First-principles data

| Formula | Space group | System | Theory | Remark | Result |
|---|---|---|---|---|---|
| aqueous reaction with reactants H2O2 and Ti(OH)(OSiH3)3 and products Ti(OH)(OOH)(OSiH3)2 and SiH3(OH) | - | solutes in molecular (undissociated) form, 1 M in pure water, implicit solvation only | LC-ωPBE-D3(BJ)/SMD//B3LYP-D4 | checked against only a few measurements | Gibbs energy of reaction at 25 °C 20.4 kJ/mol |
| a-SiO2 with 2.1 OSiMe3/nm² and 2.1 OH/nm² | - | C atom (in C3H6O2; bonded to 2 H and 2 C) of reacted EtCOOH (turned into C4H9O2 (with CH3 from the slab, on Si)), surface coverage 0.69 nm⁻² | HSE06 ΔSCF on r²SCAN+rVV10 geometries | its lab check passed, but had no case like this; one small patch, and a learned potential made the glass; the surface is metastable, as it has a lower form; other products may be lower | core-level C 1s binding energy (from the vacuum level of the adsorbate-free surface, calibrated to one measured line) 289.61 eV |
| OH⁻ attack on a Si(OH)3-Ge(GeH3)3 cluster representing SiGe with Si–Ge bond rupture in aqueous medium | - | 3 added explicit waters, c(etchant) = 1 mol/L, along the associative path | r²SCAN-D4/SMD//B3LYP-D4 | this method missed its lab check; in ωB97M-V/SMD it lies below a neighboring minimum, so is no barrier from that side | Gibbs energy of the second transition state relative to the separated reactants (Si-Ge breaks, 25 °C) -5.1 kJ/mol |
| zb-Al0.67Sc0.33N:Zn,Si with Zn on 2.08% and Si on 2.08% of cation sites | - | zero stress, one Al30Sc16SiZnN48 special quasirandom structure (SQS) | r²SCAN | not checked against measurements | lattice constant a 4.537 Å |
| monoclinic (P21/c) ZrO2 with Ho on 6.25% of the cation sites and compensating vacancies on 1.56% of the O sites | - | stress-free, one quasi-random Zr30Ho2O63 cell | LDA | not checked against measurements; 4f levels left out | computed band gap (counting any defect levels) 3.54 eV |
| Si-site In near the a-SiO2/a-InGaZnO4 interface | - | 2.1 Å into the amorphous SiO2 from interface 1, at a site bonded to 4 O, Fermi level at the VBM of amorphous InGaZnO4, against tetragonal In and Si | r²SCAN | one site in one model; includes a wider rearrangement of the stack; not converged with the cell's size; its depth differs with its charge; not checked against measurements | formation energy (charge +1) 6.61 eV |
| reaction Cu(hfac)(cod)* → Cu(cod)* + hfac* on Al-terminated θ-CuAl2(001) precovered with 3.8 CH3 per nm² | - | 1.83 nm² cell, cod: 1,5-cyclooctadiene, hfac: hexafluoroacetylacetonate | harmonic transition-state theory on rev-vdW-DF2 | this method missed its lab check on clean surfaces' barriers; the surface itself rearranges; a bond is so stretched that an adsorbate may be little more than its pieces; an adsorbed state may be short-lived; it may split as it lands; the search may have missed a lower arrangement of the layer; may be too fast, as any rise to the separated fragments isn't counted | log10 of the forward rate constant in s⁻¹ (200 °C) 8.9; log10 of the forward rate constant in s⁻¹ (300 °C) 9.6; log10 of the forward rate constant in s⁻¹ (400 °C) 10.1 |
| amorphous InGaZnO4 (cooled at 3 K/ps) | - | O atom (of a hydroxyl; neighbours Ga at 1.91 Å (which has 4 O), Ga at 1.93 Å (4 O); H at 0.980 Å; 0.98 Å from the defect) at interstitial H (charge -1; as a hydroxyl; nearest metals Ga at 2.4 Å, Ga at 2.4 Å, Zn at 2.6 Å, Ga at 3.2 Å and Ga at 3.3 Å) | LAK ΔSCF on r²SCAN geometries | a learned potential made the glass; it may ionize in a larger cell; metals trap two of the electrons, and in HSE06 such forms are almost never as stable as charge +1; without the cell's charged background, about 0.2 eV higher per unit of positive charge | core-level O 1s binding-energy shift (relative to its element's mean in the defect-free film) 2.10 eV |
| bare GaAs(110) | - | C atom (bonded to 3 H and Si; one of 2 alike) of intact adsorbed SiMe2(NMe2)2, coverage 0.74 per nm² | r²SCAN on r²SCAN+rVV10 geometries | - | Bader charge of C (ground state) -0.72 e; Bader charge of C (with the core hole, counting its charge) -1.42 e; adsorbate's gain of Bader electrons with the core hole (which overstates the charge transfer) 0.13; range of the initial-state C 1s shifts over the like atoms (highest less lowest) 0.16 eV |
| CH3CH2OH* dissociation to CH3CHOH* + H* on PF3/Ir(111) with 2.9 PF3 species/nm² | - | slab area 1.03 × 10⁻¹⁴ cm² per cell | rev-vdW-DF2 | this method missed its lab check on clean surfaces' barriers; any barrier to entering the layer is left out | energy of the transition state relative to the gas-phase reactant -0.16 eV |
| diamond cubic Si | Fd-3m | Pt on Si's site next to Zn on Si's site, charge -1, spin 1/2, about Cs symmetry, nucleus: Pt with 3 Si at 2.32 to 2.34 Å and 1 Zn at 2.54 Å, part of the defect and with the most spin | DD-PBE0 on HSE06 geometries | transition-metal guests' couplings missed their lab check; sensitive to the k-mesh; rough, as it's sensitive to the k-mesh; the orbital term is left out, and may be large | axial ¹⁹⁵Pt hyperfine coupling b (A∥ = a + 2b) 223 MHz |
| cation–anion codoped Pca2₁ Hf0.5Zr0.5O2 (Ta on 12.5% of cation sites, N on 6.25% of anion sites) | - | zero stress, single Hf14Zr14Ta4O60N4 SQS cell, homogeneous polarization switching with polar and spacer layers interchanged | r²SCAN | not checked against measurements | energy of the reversed state relative to the start, with the dopants left in place 39.2 meV per formula unit; spontaneous polarization (half the charge switched along c) 53.5 μC/cm² |